{"formula": "monoclinic HfO2", "sg": "P21/c", "case": "Cu atom occupying a Hf lattice site, charge +1, spin 1, about C1 symmetry, nucleus: O with 1 Cu at 1.80 Å and 2 Hf at 2.08 to 2.20 Å, 2.62 Å from the atom with the most spin", "xc": "r²SCAN on HSE06 geometries", "remark": "a lower, rearranged state exists; the ground state is unsure", "oxygen-17 quadrupole coupling constant (QCC) [MHz]": -7.43, "atomic spin population (Voronoi partitioning) [electrons]": 0.055}
{"formula": "a single Ir adatom on Rh(111) under 1.5% of biaxial compression", "xc": "PBEsol", "remark": "functionals disagree on its spin", "minimum adatom–Rh distance in the ground-state adsorption geometry [Å]": 2.43, "zad − z_top(clean) at the lowest-energy site [Å]": 1.94, "QTAIM (Bader) charge at the minimum-energy site [e]": -0.11, "magnitude of the adatom's Hirshfeld magnetic moment (spin only) at the lowest-energy site [μ_B]": 0.00, "E_hcp − E_fcc [eV]": 0.035}
{"formula": "α-quartz SiO2(0001) with a geminal silanol density of 9.7 nm⁻²", "case": "Al atom (bonded to 2 C and Cl, and to O of the surface) of intact adsorbed AlMe2Cl, adsorption density 0.70 nm⁻²", "xc": "r²SCAN+rVV10", "minimum Al–C bond length [Å]": 1.95, "longest Al–C bond length [Å]": 1.96, "Al-Cl bond distance [Å]": 2.20, "bond length between adsorbate Al and surface O [Å]": 1.95, "height h above the top non-H atom of the adsorbate-free slab [Å]": 1.8}
{"formula": "gaseous SnMe2Et", "case": "name: ethyldimethyltin", "xc": "binary-encounter-Bethe (BEB) theory on Hartree-Fock orbitals with an ωB97M-V threshold", "remark": "not checked against measurements", "electron-impact total ionization cross section (TICS) at 8 eV [Å²]": 0.198, "electron-impact total ionization cross section (TICS) at 10 eV [Å²]": 0.649, "electron-impact total ionization cross section (TICS) at 12 eV [Å²]": 1.49, "electron-impact total ionization cross section (TICS) at 15 eV [Å²]": 2.96, "electron-impact total ionization cross section (TICS) at 20 eV [Å²]": 6.74, "electron-impact total ionization cross section (TICS) at 30 eV [Å²]": 11.8}
{"formula": "tetragonal Hf2Si", "sg": "I4/mcm", "case": "missing Si atom", "xc": "PBEsol + defect scattering theory", "remark": "not checked against measurements", "isotropic average of the dilute-limit defect resistivity per at.% [μΩ cm per at.%]": 19.1}
{"formula": "clean Cu(111) surface", "case": "Hf(NO3)4 adsorbed on a full inhibitor layer of butanethiol (bound by BuSH → C4H9S* + ½ H2; 6.1 per nm²), less one molecule per cell,, 1.48 nm² supercell", "xc": "r²SCAN+rVV10", "remark": "not checked against measurements; the adsorbed precursor is ionized, so this holds only at about one per cell", "adsorption energy of the intact molecule, negative when bound [eV]": -0.98}
{"formula": "amorphous Ga-Zn oxide (Ga:Zn = 1:2)", "case": "Ga atom (bonded to 4 O; 2.28 Å from the defect) at interstitial H (charge -1; as a hydroxyl; nearest metals Ga at 2.3 Å, Ga at 2.5 Å, Ga at 2.6 Å, Zn at 3.1 Å and Zn at 3.1 Å)", "xc": "r2SCAN", "remark": "not checked against measurements; a learned potential made the glass; metals trap two of the electrons, and in HSE06 such forms are almost never as stable as charge +1; without the cell's charged background, about 0.2 eV higher per unit of positive charge; with the core hole its sign may differ", "initial-state ΔBE(Ga 1s) vs. the Ga mean in the defect-free film [eV]": 0.40, "change in the atom's initial-state Ga 1s binding energy on introducing the defect [eV]": 0.07}
{"formula": "hexagonal HfI3", "sg": "P63/mcm", "case": "r²SCAN geometry", "xc": "PBEsol + Boltzmann transport with a constant mean free path", "remark": "not checked against measurements; without dispersion, so weakly bound layers or chains may lie too far apart", "orbital contribution to the transverse MR ratio (3-axis avg., B·λ = 100 T·nm) [%]": 0.58, "orbital contribution to the transverse MR ratio (3-axis avg., B·λ = 1000 T·nm) [%]": 28, "longitudinal orbital magnetoresistance Δρ/ρ at Bℓ = 100 T nm, averaged over three axes [%]": 0.13, "longitudinal orbital magnetoresistance Δρ/ρ at Bℓ = 1000 T nm, averaged over three axes [%]": 4.0}